Calculated properties

When CF(ads) → C(ads) + F(ads) on Rh(211) is calculated with RPBE//rev-vdW-DF2, the E_a from the adsorbed reactant is 0.92 eV. When the reaction BF2* → BF* + F* on Ru(0001) is calculated with rev-vdW-DF2 (remark: this method missed its lab check), the E_a from the adsorbed reactant is 0.71 eV. We ran rev-vdW-DF2 on the reaction Rh(acac)(CO)2* → Rh(acac)(CO)* + CO* on Si-terminated MnP-type RhSi(011) (axes b < a < c) (acac: acetylacetonate) (remark: this method missed its lab check; a lower path, on which other bonds change too, may exist) and found that its E_a from the adsorbed reactant is 0.94 eV and its energy of the activated complex relative to the reactant in the gas phase is -1.98 eV. When dissociation of adsorbed CF2CCHC(CF2)O into CFCCHC(CF2)O* and F* on Al-terminated θ-CuAl2(001) is calculated with r2SCAN+rVV10//rev-vdW-DF2 (remark: the same calculation in rev-vdW-DF2 missed its lab check), the E_a from the adsorbed reactant is 0.16 eV.